Simulation summary

a learned potential, in random cells that it relaxed and DFT didn't run on Li2CoNi6Ga3 in I4/mmm, pair: Co Ni finished: chemical ordering energy from an ML potential on its own optimized structures, without DFT reoptimization = 1 meV/atom